Calculated properties

amorphous SiO2 with 4.1 OH per nm², HfCl4 adsorbed on a full inhibitor layer of bis(dimethylamino)dimethylsilane (bound by SiMe2(NMe2)2 + H* → SiC4H12N* + C2H7N; 2.1 per nm²), less one molecule per cell,, 1.45 nm² cell
functional: r2SCAN+rVV10
remark: one patch of a glass that a learned potential made; the reference layer relaxed to a lower form; the slab has a lower form
shortest distance from the molecule's Cl to the surface's H: 2.46 Å
d(Hf_mol···N_inh), shortest: 2.49 Å
shortest distance from the molecule's Hf to the surface's O: 2.26 Å
height of the precursor Hf atom above the topmost heavy atom of the undisturbed layer: -0.7 Å
net Bader charge on the adsorbed molecule: -0.10 e

amorphous Si3N4 with 4.3 NH2 and 4.3 NH per nm², HfCl4 adsorbed on a full inhibitor layer of CF3COOH (bound by CF3COOH + NH2* → C2O2F3* + NH3; 3.4 per nm²), 1.16 nm² cell
functional: r2SCAN+rVV10
remark: one patch of a glass that a learned potential made; the slab has a lower form
shortest distance from the molecule's Cl to the surface's H: 2.16 Å
shortest distance from the molecule's Hf to the surface's N: 2.39 Å
d(Hf_mol···O_inh), shortest: 2.22 Å
height of the precursor Hf atom above the topmost heavy atom of the undisturbed layer: -1.8 Å
net Bader charge on the adsorbed molecule: -0.03 e